formula; symmetry; case; functional; result
NbNi₉Si₂; P4/mmm, #123; -; r2SCAN meta-GGA; "R(450 nm) 58 %; R(550 nm) 62 %; R(633 nm) 63 %; R(650 nm) 64 %"
RhIr; R3̄m, #166; Mössbauer hyperfine parameters of 193Ir; r2SCAN meta-GGA; Ir isomer shift relative to Ir metal 0.43 mm/s